At the LC-ωPBE-D3(BJ)/SMD//B3LYP-D4 level, the aqueous cleavage of the Sn-O bond of Sn(CH3)(OH)2-OSn(OH)2CH3 (a cluster model of a tin-oxo resist) by HF2⁻ (3 further explicit waters, etchant at 1 mol/L, a path on which the metal first binds the new group) (remark: this method missed its lab check; includes the metal's uptake of water; the metal may hold too few waters; forms with a further bridge, which can be much lower, were left out) shows a free energy of the pre-reaction complex with respect to the isolated reactants at 25 °C of 13.3 kJ/mol, a ΔG for forming the first intermediate, with the bond unbroken and a new non-water ligand on the metal, from the separate reactants at 25 °C of -21.3 kJ/mol, a ΔG(separated reactants → transition state 2) for forming the Sn–F bond at 25 °C of 2.0 kJ/mol, a ΔG(separated reactants → Int2) at 25 °C, with the bond still intact and a new ligand other than water on the metal of -43.4 kJ/mol, a G(TS3, 2 H transfers) − ΣG(isolated reactants) at 25 °C of -17.9 kJ/mol and a free energy of intermediate 3 with respect to the isolated reactants at 25 °C (bond not yet cleaved, metal bearing a new group other than water) of -44.0 kJ/mol.

At the ωB97M-V/SMD//B3LYP-D4 level, aqueous-phase scission of the hafnium–oxygen bond in Hf(OH)₃-OHf(OH)₃ (a molecular model for HfO₂) by the OH⁻ ion (2 further explicit waters, etchant at 1 mol/L, hydrolysis) (remark: this method missed its lab check; includes the metal's uptake of water; the metal may hold too few waters; forms with a further bridge, which can be much lower, were left out) shows a free energy of the pre-reaction complex with respect to the isolated reactants at 25 °C of -123.5 kJ/mol, a G(TS) − ΣG(isolated reactants) for Hf–O bond cleavage at 25 °C of -66.3 kJ/mol and a free energy of the product complex with respect to the isolated reactants at 25 °C of -74.7 kJ/mol.

At the ωB97M-V/SMD//B3LYP-D4 level, Si–O bond cleavage in the silicon oxynitride cluster model Si(OSiH₃)₂(NH₂)-OSiH₃ by HF in aqueous solution (3 further explicit waters, etchant at 1 mol/L, associative path) (remark: this method missed its lab check) shows a free energy of the pre-reaction complex with respect to the isolated reactants at 25 °C of 22.7 kJ/mol, a ΔG of TS1 for Si-F bond formation at 25 °C with respect to the separate reactants of 27.2 kJ/mol, a Gibbs energy change from the separated reactants to the first intermediate (adduct) at 25 °C of -28.9 kJ/mol, a ΔG(separated reactants → transition state 2) for forming the Si–O bond at 25 °C of -6.3 kJ/mol, a Gibbs free energy of the second intermediate (adduct) relative to the separated reactants at 25 °C of -17.3 kJ/mol and a G(TS3, 3 H transfers) − ΣG(isolated reactants) at 25 °C of 17.4 kJ/mol.

According to ωB97M-V/SMD//B3LYP-D4, low-k OSG hydrolysis in water with HF assisting (cluster Si(CH₃)(OH)₂-OSiH₃, Si-O bond broken) (3 further explicit waters, etchant at 1 mol/L, direct path with no adduct) (remark: this method missed its lab check) has a free energy of the pre-reaction complex with respect to the isolated reactants at 25 °C of 20.0 kJ/mol, a transition-state free energy relative to infinitely separated reactants at 25 °C (new Si–O bond forms as old Si–O bond breaks, with 5 H transfers) of 96.3 kJ/mol and a free energy of the product complex with respect to the isolated reactants at 25 °C of 42.7 kJ/mol.

According to ωB97M-V/SMD//B3LYP-D4, the aqueous silicon oxynitride etch step in which water breaks the Si-O bond of the model cluster Si(NH₂)₂(OH)-OSiH₃ with the help of H₃PO₄ (3 further explicit waters, etchant at 1 mol/L, associative path) (remark: this method missed its lab check) has a free energy of the pre-reaction complex with respect to the isolated reactants at 25 °C of -3.2 kJ/mol, a Gibbs energy change from the separated reactants to the first intermediate (adduct) at 25 °C of -33.2 kJ/mol, a Gibbs free energy of the second transition state (H transfer) relative to the separated reactants at 25 °C of -12.1 kJ/mol, a Gibbs free energy of the second intermediate (adduct) relative to the separated reactants at 25 °C of -59.1 kJ/mol, a G(TS3, Si-O forming) − G(separated reactants) at 25 °C of -26.0 kJ/mol and a Gibbs energy of the third reaction intermediate (adduct) minus the summed Gibbs energies of the individual reactants at 25 °C of -49.9 kJ/mol.

According to ωB97M-V/C-PCM//B3LYP-D4, the aqueous cleavage of the Hf-O bond of Hf(OH)3-OHf(OH)3 (a cluster model of HfO2) by H2PO4⁻ (3 further explicit waters, etchant at 1 mol/L, a path on which the metal first binds the new group) (remark: this method missed its lab check; includes the metal's uptake of water; the metal may hold too few waters; forms with a further bridge, which can be much lower, were left out) has a free energy of the pre-reaction complex with respect to the isolated reactants at 25 °C of -79.8 kJ/mol, a ΔG for forming the first intermediate, with the bond unbroken and a new non-water ligand on the metal, from the separate reactants at 25 °C of -115.5 kJ/mol, a ΔG(separated reactants → Int2) at 25 °C, with the bond still intact and a new ligand other than water on the metal of -175.3 kJ/mol, a G(TS3, 2 H transfers) − ΣG(isolated reactants) at 25 °C of -103.4 kJ/mol, a free energy of intermediate 3 with respect to the isolated reactants at 25 °C (bond not yet cleaved, metal bearing a new group other than water) of -141.5 kJ/mol and a ΔG(isolated reactants → Hf–O cleavage TS4) at 25 °C of -74.6 kJ/mol.

At the LC-ωPBE-D3(BJ)/SMD//B3LYP-D4 level, the aqueous cleavage of the B-O bond of BF2-OSi(OH)3 (a cluster model of borosilicate glass) by water (3 further explicit waters, in pure water, associative path) (remark: this method missed its lab check) shows a free energy of the pre-reaction complex with respect to the isolated reactants at 25 °C of 8.4 kJ/mol, a Gibbs energy change from the separated reactants to the first intermediate (adduct) at 25 °C of -39.5 kJ/mol, a ΔG‡ of TS2 (3 H transfers) measured from the separated reactants at 25 °C of -18.3 kJ/mol, a Gibbs free energy of the second intermediate (adduct) relative to the separated reactants at 25 °C of -17.8 kJ/mol, a Gibbs free energy of TS3 (B-O bond cleavage) relative to the separated reactants at 25 °C of 11.7 kJ/mol and a free energy of the product complex with respect to the isolated reactants at 25 °C of -24.9 kJ/mol.

According to ωB97M-V/C-PCM//B3LYP-D4, the cleavage of the Si–Ge bond by aqueous F⁻ in the SiH(GeH₃)(OH)-GeH₃ cluster model of SiGe (3 further explicit waters, etchant at 1 mol/L, associative path) (remark: this method missed its lab check) has a free energy of the pre-reaction complex with respect to the isolated reactants at 25 °C of 22.7 kJ/mol, a ΔG of TS1 for Si-F bond formation at 25 °C with respect to the separate reactants of 32.2 kJ/mol, a Gibbs energy change from the separated reactants to the first intermediate (adduct) at 25 °C of 15.7 kJ/mol, a ΔG_TS2 relative to the free reactants (Si-Ge breaking, T = 25 °C) of 23.4 kJ/mol, a second-intermediate free energy referenced to the free reactants (bond broken, entering group bonded to the centre, 25 °C) of 18.5 kJ/mol and a free energy of the third activated complex (H transfer) relative to the sum of the individual reactant free energies at 25 °C of 27.1 kJ/mol.